When gaseous PCl2(NHtBu)⁺ (doublet, cation of: (tert-butylamino)dichlorophosphine) is calculated with ωB97X-D3(BJ) (remark: the ion is at best metastable), the zero-point energy is 3.911 eV.
We ran ωB97X-D3(BJ) on gaseous Nb(SH)4⁻ (triplet, anion of: tetrakis(sulfanyl)niobium) (remark: a ground state's spin is unsure) and found that its zero-point energy is 0.970 eV.
When gaseous Ti(C5Me5)(OMe)3 (name: trimethoxo(pentamethylcyclopentadienyl)titanium) is calculated with ωB97X-D3(BJ), the zero-point energy is 9.556 eV.
We ran ωB97X-D3(BJ) on gaseous Si(NH2)(OMe)⁻ (doublet, anion of: amido(methoxo)silicon) (remark: more diffuse functions might bind the anion more; the ion is at best metastable) and found that its zero-point energy is 1.800 eV.
We ran ωB97X-D3(BJ) on gaseous SiHEt⁻ (doublet, anion of: ethylhydridosilicon) and found that its zero-point energy is 1.921 eV.
We ran ωB97X-D3(BJ) on gaseous InMe2(OPh) (name: dimethyl(phenoxo)indium) and found that its zero-point energy is 4.536 eV.
When gaseous WBr4⁻ (quartet, anion of: tungsten tetrabromide) is calculated with ωB97X-D3(BJ), the zero-point energy is 0.076 eV, the lowest harmonic wavenumber is 22 cm-1 and the highest harmonic wavenumber is 264 cm-1.
We ran ωB97X-D3(BJ) on gaseous InH3(CO)⁻ (doublet, anion of: carbonyltrihydridoindium) and found that its zero-point energy is 0.622 eV, its lowest harmonic wavenumber is 82 cm-1 and its highest harmonic wavenumber is 1844 cm-1.
We ran ωB97X-D3(BJ) on gaseous ZnCl2(py)⁻ (doublet, anion of: dichloro(pyridine)zinc) and found that its zero-point energy is 2.448 eV.
We ran ωB97X-D3(BJ) on gaseous WOF4(OMe2)⁻ (doublet, anion of: (dimethyl ether)tetrafluorooxotungsten) and found that its zero-point energy is 2.551 eV.
We ran ωB97X-D3(BJ) on gaseous IrOBr3⁺ (doublet, cation of: tribromooxoiridium) and found that its zero-point energy is 0.152 eV, its lowest harmonic wavenumber is 16 cm-1 and its highest harmonic wavenumber is 1023 cm-1.
We ran ωB97X-D3(BJ) on gaseous ReOF⁻ (doublet, anion of: fluorooxorhenium) and found that its zero-point energy is 0.111 eV.